Computed values

RbAuC<sub>2</sub> (P4/mmm)
functional: r2SCAN shifted to the HSE06 gap+SOC
long-wavelength refractive index: 1.98
ε<sub>inf</sub>: 3.93
real part of the complex refractive index at 589 nm: 2.13
Δn(λ → ∞): 0.712
birefringence at a wavelength of 589 nm: 0.952
photon energy hν at the 1 per micron onset of direct absorption: 2.86 eV

MgGa<sub>2</sub>HfO<sub>6</sub> (R3)
functional: r2SCAN shifted to the HSE06 gap
long-wavelength refractive index: 1.93
ε<sub>inf</sub>: 3.71
real part of the complex refractive index at 589 nm: 1.96
Δn(λ → ∞): 0.038
birefringence at a wavelength of 589 nm: 0.040
Abbe value: 48

Rb<sub>2</sub>Ag<sub>2</sub>F<sub>7</sub> (P-1)
functional: r2SCAN shifted to the HSE06 gap
long-wavelength refractive index: 2.10
ε<sub>inf</sub>: 4.41
Δn(λ → ∞): 1.436
birefringence at a wavelength of 589 nm: 1.586
photon energy hν at the 1 per micron onset of direct absorption: 1.23 eV
calculated onset–gap separation (E<sub>onset</sub> − E<sub>gap</sub>): 0.03 eV

SbOCl (P2<sub>1</sub>/c)
functional: r2SCAN shifted to the HSE06 gap
long-wavelength refractive index: 2.02
ε<sub>inf</sub>: 4.10
real part of the complex refractive index at 589 nm: 2.09
Δn(λ → ∞): 0.068
birefringence at a wavelength of 589 nm: 0.081
Abbe value: 21